1. orthorhombic perovskite O₃SrZr in Pnma, #62: DD-r²SCANH with spin-orbit coupling excess of the least direct gap over the band gap by DD-r2SCANH 0.03 eV